pair of bare Co(0001) and, as its reference, amorphous SiO₂ with 4.1 OH/nm², initial uptake of HfI4 with no inhibitor, precursor partial pressure 10 Pa by transition-state theory on r²SCAN+rVV10 (no better than guessing on published processes) (remark: this method missed its lab check on sticking probabilities; first steps on ideal surfaces, not a film's selectivity; one patch of a glass that a learned potential made; the reference surface relaxed to a lower form; the slab has a lower form; this approach missed its lab check on selectivity; uptake on Co(0001) may be too high) -> decadic logarithm of the uptake rate ratio r(Co(0001))/r(SiO₂) at 150 °C 0.0, decadic logarithm of the uptake rate ratio r(Co(0001))/r(SiO₂) at 250 °C 0.0, decadic logarithm of the uptake rate ratio r(Co(0001))/r(SiO₂) at 350 °C 0.0